DFT results

Calculations on a neutral S vacancy defect (v_{S}) in ordered AlTe₀.₂₅Se₀.₅S₀.₂₅ in P3m1 (cell size N_atoms = 32) with HSE06@PBE yield a calculated widest band gap in the vicinity of the Fermi level of 0.914 eV and a calculated occupied-unoccupied gap of 0.914 eV.
Calculations on TiSnSe4 in P3m1 with HSE yield a calculated widest band gap in the vicinity of the Fermi level of 0.654 eV and a calculated occupied-unoccupied gap of 0.654 eV.
Calculations on a neutral N vacancy (site 2 of 2) in YSc2Al3N6 in C2/m (36-atom cell) with optB88-vdW (remark: doubtful) yield a calculated widest band gap in the vicinity of the Fermi level of 0.479 eV.
Calculations on N substituting for C (next to 3 Si and 1 Sn) in SnSiC2 in P3m1 (1 in 16) with GGA-PBE yield a calculated widest band gap in the vicinity of the Fermi level of 0.412 eV and a calculated occupied-unoccupied gap of 0.000 eV.
Calculations on Nb substituting for Hf in HfO2 in Pca21 (25% Nb) with HSEsol yield a calculated widest band gap in the vicinity of the Fermi level of 3.082 eV, a calculated occupied-unoccupied gap of 1.255 eV, a net μ_spin per cell of 1 Bohr magnetons and a maximum spin magnetic moment on a single atom of 0.833 Bohr magnetons. Experimentally, undoped HfO2 (monoclinic, P21/c) has a band gap of 5.7 eV.
Calculations on N at the O position (N_{O}) (next to 1 Mo) in ordered W₀.₅Mo₀.₅O₃ in P4/n (dopant: N, 4.17%) with GGA-PBEsol yield a calculated widest band gap in the vicinity of the Fermi level of 0.312 eV and a calculated occupied-unoccupied gap of 0.000 eV.
With HSE06+D3(BJ), we obtain for Se at the Cl position (Se_{Cl}) in ordered CsCl₀.₅Br₀.₅ in P4/mmm (1 of 8 replaced) a calculated widest band gap in the vicinity of the Fermi level of 3.345 eV, a calculated occupied-unoccupied gap of 1.556 eV, a net μ_spin per cell of 1 Bohr magnetons and a maximum spin magnetic moment on a single atom of 0.510 Bohr magnetons.
With r²SCAN, we obtain for Sb substituting for Si in SiGe in P-3m1 (1 in 18) a calculated widest band gap in the vicinity of the Fermi level of 0.212 eV and a calculated occupied-unoccupied gap of 0.000 eV. Measurements on Si0.5Ge0.5 (alloy, amorphous) find an optical gap of 1.43 eV (film, hydrogenated a-Si,Ge:H, about 50 at.% Ge, magnetron sputtered, Tauc plot).